Simulation summary

Task: estimate the r2SCAN+rVV10 result for (Mg, Ta)-codoped w-AlN with Mg on 16.7% and Ta on 8.33% of cation sites ((0001) film at +1% biaxial strain, one quasi-random Al36Mg8Ta4N48 cell, uniform polarization reversal through the layered hexagonal structure).
Answer: average anion displacement relative to the cations 1.114 angstrom and average effective charge carried by an anion during switching -3.04 e

Task: estimate the r2SCAN+rVV10 result for In- and Nb-codoped o-ZrO$_2$ (Pca2₁), In at 3.12% and Nb at 3.12% of the cation sublattice (stress-free, one quasi-random Zr30InNbO64 cell, uniform polarization reversal with oxygen crossing the cation planes, through Pbcm).
Answer: average anion displacement relative to the cations 0.697 angstrom and average effective charge carried by an anion during switching -2.02 e

Q: What does r2SCAN+rVV10 give for polar orthorhombic (Pca21) ZrO$_2$ with Ge on 6.25% of the cation sites ((111) film at -2% biaxial strain, one quasi-random Zr30Ge2O64 cell, uniform polarization reversal with oxygen crossing the cation planes, through Pbcm)?
A: The average anion displacement relative to the cations is 0.760 angstrom and the average effective charge carried by an anion during switching is -2.03 e.

Q: What does r2SCAN+rVV10 give for polar orthorhombic (Pca21) Hf$_{0.5}$Zr$_{0.5}$O$_2$ with Ce on 6.25% of the cation sites (stress-free, one quasi-random Hf15Zr15Ce2O64 cell, uniform polarization reversal through the tetragonal structure)?
A: The average anion displacement relative to the cations is 0.561 angstrom and the average effective charge carried by an anion during switching is -1.95 e.